Computed values

cubic FeN (F-43m), (331) surface, outermost layer Fe, subsurface N, from the bulk band edges by DFT (r2SCAN) => E_vac − E_CBM 4.01 eV
skippenite (Bi2TeSe2) (R-3m), (0001) surface, ending in Se over Bi, from the bulk band edges by r2SCAN+rVV10 => E_vac − E_CBM 4.80 eV
BaSrSnSe4 (Ama2), (100) surface, ending in half a plane of Ba over Se, from the bulk band edges by r2SCAN+rVV10 => E_vac − E_CBM 2.45 eV
rhombohedral NiGeO3 (R-3), (0001) surface, outermost layer Ni, subsurface 3 O, from the bulk band edges by hybrid DFT (HSE06) => E_vac − E_CBM 1.63 eV
Ba2CuSi2O7 (P-421m), (001) surface, ending in 2 Ba over 2 O, from the bulk band edges by hybrid DFT (HSE06) => E_vac − E_CBM -0.30 eV
orthorhombic NiDy2BaO5 (Immm), (010) surface, outermost layer 2 O, subsurface BaDy2NiO, from the bulk band edges by hybrid DFT (HSE06) (remark: 4f levels left out) => E_vac − E_CBM 2.55 eV
Ni(O2)2F2 (Pca21), (110) surface, ending in O over O and O, from the bulk band edges by r2SCAN+rVV10 => E_vac − E_CBM 5.66 eV
rhombohedral WSc6O12 (R-3), (10-11) surface, outermost layer 2 O, subsurface Sc, from the bulk band edges by DFT (r2SCAN) => E_vac − E_CBM 3.55 eV
tetragonal scheelite VBiO4, (101) surface, outermost layer Bi, subsurface O, from the bulk band edges by hybrid DFT (HSE06) => E_vac − E_CBM 3.26 eV
orthorhombic ZnCs2Br4 (Pnma), (100) surface, outermost layer Br, subsurface Cs, from the bulk band edges by r2SCAN+rVV10 => E_vac − E_CBM 1.60 eV
triclinic Sm(NH2SO3)3·H2O (P-1), (010) surface, outermost layer H, subsurface N, from the bulk band edges by hybrid DFT (HSE06) (remark: 4f levels left out) => E_vac − E_CBM 1.01 eV
monoclinic NiAg2SrF6 (P2_1/c), (010) surface, outermost layer F, subsurface F and AgF, from the bulk band edges by r2SCAN+U => E_vac − E_CBM 3.79 eV
triclinic Zr3Y4O12 (P-1), (01-1) surface, outermost layer O, subsurface O, O, O and O, from the bulk band edges by DFT (r2SCAN) => E_vac − E_CBM 1.72 eV
tetragonal Tl5Se2I (I4/mcm), (001) surface, outermost layer half a layer of I, subsurface 2 Tl, from the bulk band edges by r2SCAN+rVV10 => E_vac − E_CBM 3.68 eV
monoclinic Bi2S3O12 (C2/c), (100) surface, outermost layer O, subsurface O, from the bulk band edges by hybrid DFT (HSE06) => E_vac − E_CBM 3.02 eV
orthorhombic TiPr2O5 (Pnma), (110) surface, outermost layer 2 O (out of 3 O), subsurface O (out of 3 O) and Ti, from the bulk band edges by hybrid DFT (HSE06) (remark: 4f levels left out) => E_vac − E_CBM 1.30 eV
BaSeF6 (R-3m), (10-10) surface, ending in F over 2 F and BaSe, from the bulk band edges by hybrid DFT (HSE06) => E_vac − E_CBM 1.98 eV
orthorhombic UBaO4 (Pbcm), (010) surface, outermost layer Ba, subsurface 2 O, from the bulk band edges by hybrid DFT (HSE06) => E_vac − E_CBM 0.91 eV
trirutile Cr2TeO6, (001) surface, outermost layer half a layer of TeO2, subsurface CrO2, from the bulk band edges by r2SCAN+U => E_vac − E_CBM 4.02 eV
triclinic SnSO4 (P-1), (010) surface, outermost layer O, subsurface O and Sn, from the bulk band edges by hybrid DFT (HSE06) => E_vac − E_CBM 1.87 eV
monoclinic NiMg2O3 (C2/m), (10-1) surface, outermost layer NiMg2O3, subsurface NiMg2O3, from the bulk band edges by hybrid DFT (HSE06) => E_vac − E_CBM 0.38 eV
triclinic C2H5CdN3O5S (P-1), (1-12) surface, outermost layer O, subsurface HO, from the bulk band edges by hybrid DFT (HSE06) => E_vac − E_CBM 1.63 eV
triclinic Co3Cr4P6O24 (P-1), (010) surface, outermost layer CrO3, subsurface P, from the bulk band edges by hybrid DFT (HSE06) => E_vac − E_CBM 3.57 eV
orthorhombic CdNa2Cl4 (Pbam), (010) surface, outermost layer Cl, subsurface Cd, from the bulk band edges by hybrid DFT (HSE06) => E_vac − E_CBM 3.20 eV